1. GaAlO3 (R3m, No. 160), +1.6% biaxial (11-20) strain at constant perpendicular cell length: WC hole effective mass mh* harmonically averaged over directions 0.730 m0
2. Zr2GeSiO8 (I-4, No. 82), -2.4% [001] uniaxial strain: DFT (PBE) (remark: doubtful) hole effective mass mh* harmonically averaged over directions 2.647 m0
3. Ga4Al2P5Sb (Cm, No. 8), +1.6% equibiaxial strain in (010): DFT (PBEsol) hole effective mass mh* harmonically averaged over directions 0.187 m0, E(ε) − E(0) 5.378 meV per atom, average in-plane stress (σxx + σyy)/2 (tensile > 0) 2.570 GPa
4. vacancy-ordered double perovskite K2PtBr6 (Fm-3m), at 2 GPa: GLLB-SC (remark: doubtful) hole effective mass mh* harmonically averaged over directions 1.022 m0
5. GeBi4Te7 (P-3m1, No. 164): DFT-LDA hole effective mass mh* harmonically averaged over directions 0.069 m0
6. Li4AgF5 (C2/m, No. 12), +1.5% biaxial (001) strain at constant perpendicular cell length: DFT (PBEsol) (remark: doubtful) hole effective mass mh* harmonically averaged over directions 7.672 m0
7. Pb2HfSnO6 (I4mm), at 4 GPa: AM05 hole effective mass mh* harmonically averaged over directions 0.605 m0
8. MgZnO2 (Cm, No. 8), at p = 6 GPa: mBJ hole effective mass mh* harmonically averaged over directions 1.614 m0
9. BaAl2ZrO6 (P21/m, No. 11), at p = 6 GPa: DFT (PBEsol) (remark: doubtful) hole effective mass mh* harmonically averaged over directions 1.328 m0
10. MgAl2S4 (Fd-3m, No. 227): WC hole effective mass mh* harmonically averaged over directions 0.805 m0
11. Ti2Si3C5 (P3m1, No. 156), +1% [0001] uniaxial strain: DFT-LDA hole effective mass mh* harmonically averaged over directions 0.773 m0, E(ε) − E(0) 1.133 meV per atom, uniaxial tensile stress (negative in compression) 3.311 GPa
12. SnSiO4 (P321, No. 150): DFT (PBEsol) hole effective mass mh* harmonically averaged over directions 1.526 m0
13. Pb2ZrTiO6 (Pmm2, No. 25), -0.75% equibiaxial strain in (001): DFT (PBEsol) (remark: doubtful) hole effective mass mh* harmonically averaged over directions 0.509 m0
14. Ga2AlPAs2 (Cm, No. 8), +2% equibiaxial strain in (001): DFT (PBE) hole effective mass mh* harmonically averaged over directions 0.165 m0
15. Hf3N2O3 (Cmcm, No. 63), -2.25% [100] uniaxial strain: DFT (PBE) (remark: doubtful) hole effective mass mh* harmonically averaged over directions 0.863 m0
16. HgInGaTe4 (I-4, No. 82): DFT-LDA hole effective mass mh* harmonically averaged over directions 0.131 m0